[HSE06@PBE] Ge2N2O (Cmc21): computed largest gap near E_F = 4.265 eV, computed HOMO-LUMO energy gap ΔE_HL = 4.265 eV
[r²SCAN] Hf2NbTi5Si8 (Pmm2, #25): mean density of states in a window of roughly ±0.4 eV centred on E_F = 0.518 states/eV per atom
[PBEsol] Si2GeN4 (P21/m, #11): mixing enthalpy with respect to P63/m Si3N4 and P63/m Ge3N4 = 6.821 meV atom⁻¹
[AM05+U] ScLa2FeO6 (R-3, #148) (remark: not the ground state): net magnetic moment μ = 0.50 Bohr magnetons per atom